crystal, symmetry, functional, remark, V/N [Å3/atom]
Cd3S2Te3Zn2, "Imm2, no. 44", PET-OMAD-S (machine-learned potential), -, 28
AsBaBiCaCd, "Cmc2_1, no. 36", PET-OMAD-S (machine-learned potential), -, 31
GaInO4Sr, "Imma, no. 74", DFT-HSE06, -, 14
Au5In, P2/m, SevenNet-0 (machine-learned potential), -, 19
Ag3Nb, "Fm-3m, no. 225", WC, -, 17
As4Fe2HfNi2Zr7, "Cm, no. 8", PET-OMat-S (machine-learned potential), -, 18
Sr2CuP2O8, C2/m, DFT-HSE06, not the ground state, 14
FeRh5Pt4, P4/mmm, DFT-PBEsol, not the ground state, 14
Rb3HCl2, P-3m1, DFT-PBEsol, -, 32
Ag2AlGaS4, "C2, no. 5", DFT-PBEsol, doubtful: it relaxed to a cell whose proportions differ from the given one's by over 8%, 21
Ga2In2STe5, "Cm, no. 8", PET-OMat-S (machine-learned potential), -, 34
HgMg2Se4Zn, "I-42m, no. 121", DFT-PBEsol, -, 26
MoNb12W3, "I4/mmm, no. 139", DFT-PBEsol, -, 17
Hf3Se4Te2, "Pm, no. 6", rev-vdW-DF2, -, 27
MoWZr10, "P-1, no. 2", DFT-PBEsol, -, 21
CrP2 (chromium diphosphide), "C2/m, no. 12", DFT-PBEsol, -, 12